Simulation summary

According to r2SCAN, Y4CuAg2Al (space group R-3m) has a Drude plasma frequency of 3.49 eV, a root-mean-square Fermi velocity of 3.89 ×10⁵ m/s, a ρλ of 17.1 ×10⁻¹⁶ Ω m², a lowest free-carrier plasma energy of 3.47 eV, a max. plasma freq. of 3.53 eV and a ρλ product along the best axis of 17.1 ×10⁻¹⁶ Ω m².

At the r2SCAN level, Ag3 Au1 Zn6 (space group P21/m) shows a Drude plasma frequency of 7.41 eV, a root-mean-square Fermi velocity of 11.4 ×10⁵ m/s, a ρλ of 10.7 ×10⁻¹⁶ Ω m², a lowest free-carrier plasma energy of 6.59 eV, a max. plasma freq. of 8.39 eV and a ρλ product along the best axis of 8.69 ×10⁻¹⁶ Ω m².

At the r2SCAN level, Ti1 V6 W1 (space group Amm2) shows a Drude plasma frequency of 3.73 eV, a root-mean-square Fermi velocity of 2.50 ×10⁵ m/s, a ρλ of 9.77 ×10⁻¹⁶ Ω m², a lowest free-carrier plasma energy of 2.91 eV, a max. plasma freq. of 4.78 eV and a ρλ product along the best axis of 6.42 ×10⁻¹⁶ Ω m².

According to r2SCAN, Ag4 Ga7 Zn1 (space group P-3m1) has a Drude plasma frequency of 7.35 eV, a root-mean-square Fermi velocity of 11.0 ×10⁵ m/s, a ρλ of 10.5 ×10⁻¹⁶ Ω m², a lowest free-carrier plasma energy of 5.56 eV, a max. plasma freq. of 8.10 eV and a ρλ product along the best axis of 8.85 ×10⁻¹⁶ Ω m².

According to r2SCAN, Ag3 In4 (space group P6/mmm) has a Drude plasma frequency of 7.28 eV, a root-mean-square Fermi velocity of 10.9 ×10⁵ m/s, a ρλ of 10.7 ×10⁻¹⁶ Ω m², a lowest free-carrier plasma energy of 6.75 eV, a max. plasma freq. of 8.24 eV and a ρλ product along the best axis of 8.63 ×10⁻¹⁶ Ω m².

According to r2SCAN, CaZrAs (space group P4/nmm) has a Drude plasma frequency of 2.92 eV, a root-mean-square Fermi velocity of 5.63 ×10⁵ m/s, a ρλ of 32.8 ×10⁻¹⁶ Ω m², a lowest free-carrier plasma energy of 0.58 eV, a max. plasma freq. of 3.56 eV and a ρλ product along the best axis of 22.2 ×10⁻¹⁶ Ω m².

At the r2SCAN level, Ge1 Rh3 Zn2 (space group Cmmm) shows a Drude plasma frequency of 4.77 eV, a root-mean-square Fermi velocity of 6.98 ×10⁵ m/s, a ρλ of 17.6 ×10⁻¹⁶ Ω m², a lowest free-carrier plasma energy of 4.58 eV, a max. plasma freq. of 4.90 eV and a ρλ product along the best axis of 16.5 ×10⁻¹⁶ Ω m².

According to r2SCAN, Ag6 Zn1 (space group R-3m) has a Drude plasma frequency of 8.52 eV, a root-mean-square Fermi velocity of 13.0 ×10⁵ m/s, a ρλ of 9.10 ×10⁻¹⁶ Ω m², a lowest free-carrier plasma energy of 8.21 eV, a max. plasma freq. of 8.67 eV and a ρλ product along the best axis of 8.81 ×10⁻¹⁶ Ω m².